Simulation summary

Q: What does HSE06//r2SCAN+rVV10 give for AlN(10-10), with one F on each top Al and one H on each top N, after adsorbing 8.6 HF per nm² (0.93 nm² cell) (remark: a rebuilt layer, which a real surface needn't reach)?
A: The E_vac(modified) − E_vac(unmodified), each relative to the potential deep in the slab is -1.10 eV.

Q: What does r2SCAN+rVV10 give for OH-covered m-HfO2(001) with 7.6 nm⁻² bridge-bonded OH, after one-for-one Cl-for-OH exchange of 5.7 OH nm⁻² (1.05 nm² cell)?
A: The E_vac(modified) − E_vac(unmodified), each relative to the potential deep in the slab is 1.44 eV.

Task: estimate the HSE06//r2SCAN+rVV10 result for the initially bare (110) surface of rutile TiO2 after exchanging 7.8 oxygen atoms per square nanometer for 2 fluorine atoms apiece (1.15 nm² cell) (remark: a rebuilt layer, which a real surface needn't reach; sensitive to the slab's thickness).
Answer: E_vac(modified) − E_vac(unmodified), each relative to the potential deep in the slab 1.55 eV

Task: estimate the HSE06//r2SCAN+rVV10 result for initially bare Si0.5Ge0.5(100), with buckled dimers (p(2×2)), after adsorbing 0.8 HF per nm² (1.23 nm² cell) (remark: one random arrangement of the alloy; r2SCAN+rVV10 missed its lab check on level shifts).
Answer: E_vac(modified) − E_vac(unmodified), each relative to the potential deep in the slab 0.12 eV

Q: What does rev-vdW-DF2//r2SCAN+rVV10 give for α-cristobalite SiO2(101) with 4.9 single silanols per nm², after replacing 1.2 OH per nm² by F (1.63 nm² cell)?
A: The E_vac(modified) − E_vac(unmodified), each relative to the potential deep in the slab is 0.14 eV.

Task: estimate the RPBE//r2SCAN+rVV10 result for rearranged NH2/NH-terminated amorphous Si3N4 after replacement of 0.9 NH2/nm² with Br (1.16 nm² cell) (remark: one patch of a glass that a learned potential made).
Answer: E_vac(modified) − E_vac(unmodified), each relative to the potential deep in the slab 0.34 eV

Q: What does rev-vdW-DF2//r2SCAN+rVV10 give for initially bare wurtzite ZnO(10-10), after replacing 3.0 O per nm² by 2 Cl each (1.34 nm² cell) (remark: a rebuilt layer, which a real surface needn't reach)?
A: The E_vac(modified) − E_vac(unmodified), each relative to the potential deep in the slab is 0.39 eV.

Task: estimate the HSE06//r2SCAN+rVV10 result for Si(110), each top Si atom capped by one H, after adsorption of 3.2 HCl nm⁻² (1.25 nm² cell) (remark: a rebuilt layer, which a real surface needn't reach; r2SCAN+rVV10 missed its lab check on level shifts).
Answer: E_vac(modified) − E_vac(unmodified), each relative to the potential deep in the slab 0.50 eV